Computed values

At the hybrid DFT (HSE06) level, Ir3Si (space group P4/mmm) shows a B0 of 330 GPa. At the rVV10 level, CaIn2Cl4 (space group C2/m) shows a B0 of 12 GPa. According to AFQMC, zinc-blende ZnTe has a B0 of 51 GPa. As measured, ZnTe (F-43m) has a bulk modulus of 50 GPa. At the hybrid DFT (HSE06) level, YNiCdSi2 (space group I-4m2) shows a B0 of 112 GPa. At the PET-MAD-S 1.6 (machine-learned potential) level, BaLuF5 (space group P4/mmm) shows a B0 of 96 GPa. According to DFT-PBEsol, Y2Ru2Zn (space group Immm) has a B0 of 115 GPa. At the PET-MAD-S 1.6+D3(BJ) (machine-learned potential) level, HfTiSi2C4 (space group P3m1) (remark: doubtful: the cell is unstable against strain in DFT) shows a B0 of 175 GPa. According to DFT (LDA), Li3TaS3Te (space group R3m) has a B0 of 11 GPa. At the MACE-MPA-0 (machine-learned potential) level, Ta4CoSi (space group I422) shows a B0 of 243 GPa. At the DFT-PBEsol level, InHf2Ti (space group P4/mmm) shows a B0 of 109 GPa. According to DFT-PBEsol, barium indium oxide (Ba2In2O5) (space group P4/mmm) has a B0 of 105 GPa. According to rVV10, In2GeCl2Br2 (space group Immm) has a B0 of 27 GPa. According to DFT-PBEsol, Cd2HgZnSe3S (space group Pmm2) has a B0 of 56 GPa. According to DFT-PBEsol, Ti2Si3C5 (space group Imm2) has a B0 of 195 GPa. According to DFT (r2SCAN), Zr4Si2CN (space group P-3m1) has a B0 of 166 GPa. According to DFT-PBEsol, HfNbV2N4 (space group P3m1) has a B0 of 317 GPa.